* rutile germania (P4₂/mnm, No. 136), nickel substitutional on germanium, charge -2, spin 1, about D2h symmetry, nucleus: Ge with 6 O at 1.81 to 1.93 Å, 2.84 Å from the atom with the most spin, mean of 2 alike: HSE06 ⁷³Ge NQCC (eQV_zz/h) -30.8 MHz, nuclear quadrupole coupling asymmetry η 0.02, spin density integrated over the atom's Voronoi cell 0.000 electrons, spin-up minus spin-down s occupation in the atom's PAW sphere -0.001 electrons